Simulation summary

## Mg₂Cu₃O₅ [Imm2, No. 44]
PBEsol results
remark: doubtful
magnetization M: 0.27 μB per atom

## IrCu₅ [R3̄m, No. 166]
rev-vdW-DF2 results
density of states N(E) averaged over approximately EF ± 0.2 eV: 0.611 states/eV per atom

## 4H-Ge [P6₃/mmc, No. 194], +2% equibiaxial strain in (0001), other strain components zero
PW91 results
elastic strain energy: 8.286 meV atom⁻¹
direction-averaged in-plane stress σip (positive for tension): 2.701 GPa

## ScIn2GaN4 [P3m1], at 5 GPa
PBE results
remark: doubtful
average ε∞: 7.292
directionally averaged long-wavelength refractive index: 2.700

## Cs2RbBiH6 [Fm-3m]
MS2 results
theoretical electronic band gap: 2.33 eV

## CdMnPI [Cm, No. 8], +1% biaxial strain parallel to (001)
LDA results
average volume per atom: 23.9 Å³/atom

## BaPbHf₂O₆ [Pmm2, No. 25], +2.4% axial strain along [001] at fixed cross-section
PBEsol results
average distance from each atom to its closest neighbor: 2.178 Å
smallest first-neighbour distance of barium: 2.851 Å
longest center-to-vertex distance in the Ba coordination polyhedron: 3.123 Å

## DyTaO4 [P2/c]
PBE0 results
largest atomic spin magnetic moment: 4.910 μ_B

## Cr₂HF [P4̄m2, No. 115], under 6 GPa pressure
PET-OMat-S (machine-learned potential) results
remark: not the ground state; doubtful: it relaxed to a cell whose proportions differ from the given one's by over 8%
average volume per atom: 12.7 Å³/atom

## Cd₃Hg₃S₅Se [Cm, No. 8]
Stillinger-Weber (force field) results
average volume per atom: 25.5 Å³/atom

## Ga₂TeSe [P6̄m2, No. 187], -2.4% biaxial strain parallel to (0001)
PBE+D3(BJ) results
a-axis length: 3.843 Å
unit-cell parameter c: 16.48 Å
calculated density: 5.453 g/cm³
average distance from each atom to its closest neighbor: 2.496 Å
smallest first-neighbour distance of tellurium: 2.616 Å
longest center-to-vertex distance in the Te coordination polyhedron: 2.616 Å

## Pb₂Hg₂S₃Se [R3m, No. 160]
PBE results
theoretical minimum direct band gap: 0.755 eV